## Nb3BeC (space group Cmcm)
DFT (r2SCAN) results
bulk modulus B0: 208 GPa

## P42/mnm MgF2(100) on R-3m CuCrO2(1-102)
r²SCAN+rVV10 with HSE06 band edges results
valence band lineup (film measured from the substrate): -5.27 eV
conduction band lineup (film measured from the substrate): 1.10 eV

## W/Ge(110)
DFT (r2SCAN) results
specific interface energy γi: 1.94 J/m2

## t-HfO2(001) deposited on rhombohedral GeTe(11-20)
r²SCAN+rVV10 results
work per unit area to separate the interface into two free surfaces: 0.375 J/m2
shortest nearest-neighbor distance across the interface: 2.07 angstrom
interface dipole: -0.169 eV

## monoclinic Al2O3(100) deposited on B6O(10-11)
r²SCAN+rVV10 results
work per unit area to separate the interface into two free surfaces: 1.12 J/m2
shortest nearest-neighbor distance across the interface: 1.57 angstrom
interface dipole: -2.03 eV

## IrO2(110) deposited on ZnF2(100), fit 2
r²SCAN+rVV10 results
remark: this method failed a lab check: work of separation
work per unit area to separate the interface into two free surfaces: 1.43 J/m2

## Fm-3m AgBr(100) on C2221 BaNb2O6(001)
r²SCAN+rVV10 with HSE06 band edges results
valence band lineup (film measured from the substrate): 1.65 eV
conduction band lineup (film measured from the substrate): -0.747 eV

## InSe(0001) [P6_3/mmc] deposited on Ag3AsSe3(11-20)
r²SCAN+rVV10 results
work per unit area to separate the interface into two free surfaces: 0.251 J/m2
shortest nearest-neighbor distance across the interface: 2.74 angstrom
interface dipole: -0.588 eV